Calculated properties

- vacant arsenic site near the boundary between the HfO<sub>2</sub> overlayer and gallium-terminated GaAs(001), 4.7 Å into the GaAs from interface 1, the upper cation-terminated (001) face of GaAs against HfO2, at a site bonded to 4 Ga: TASK (remark: one site in one model; a metastable level in HSE06; the same calculation in HSE06 missed its lab check) thermodynamic charge-state transition energy (+1/0) from the valence band top of GaAs 0.58 eV
- As vacancy–O complex in the interface region of Al<sub>2</sub>O<sub>3</sub> on the As-terminated (001) surface of GaAs, 0.7 Å into the GaAs from interface 1, the upper As-terminated (001) face of GaAs against Al2O3: r2SCAN (remark: one site in one model; the glass itself may hold the carrier; the same calculation in HSE06 missed its lab check) thermodynamic charge-state transition energy (+1/-1) from the valence band top of GaAs 0.32 eV